1. amorphous HfO2 with 6.7 OH/nm², (cyclopentadienyl)tris(dimethylamido)zirconium adsorbed on a full inhibitor layer of (dimethylamino)trimethylsilane (bound by SiMe3(NMe2) + H* → SiC3H9* + C2H7N; 2.5 per nm²), less one molecule per cell,, 1.19 nm² supercell, gas pressure 10 Pa: transition-state theory on optB88-vdW//r2SCAN+rVV10 (remark: not checked against measurements; one patch of a glass that a learned potential made; with estimated vibrations) log10 of the equilibrium fractional coverage by the intact molecule, ignoring reactions (250 °C) -2.1
2. TiN(111) ending in a complete oxygen layer at the would-be nitrogen sites, with every third O atom bonded to H, tetraisopropoxohafnium adsorbed, 1.62 nm² supercell, gas pressure 10 Pa: transition-state theory on optB88-vdW//r2SCAN+rVV10 (remark: not checked against measurements) log10 of the equilibrium fractional coverage by the intact molecule, ignoring reactions (250 °C) 0.0